Calculated properties

At the r²SCAN level, Ca3AlSi3 [C2/m] shows a net magnetic moment of 0.00 μB/atom.
At the r²SCAN level, Zr6N [P-31m] shows a net magnetic moment of 0.00 μB/atom.
At the r²SCAN level, CdZn3Se4 [P-43m] shows a net magnetic moment of 0.00 μB/atom.
According to r²SCAN, Co5Rh4 [I4/mmm] has a net magnetic moment of 1.54 μB/atom.
According to r²SCAN, ZnSrO2 [P3121] has a net magnetic moment of 0.00 μB/atom.
According to r²SCAN, Zr3Te [I-4] has a net magnetic moment of 0.00 μB/atom.
According to r²SCAN, Ta3HfSi2 [Fmm2] has a net magnetic moment of 0.00 μB/atom.
At the r²SCAN level, Nb3AsTe3 [P63/m] shows a net magnetic moment of 0.00 μB/atom.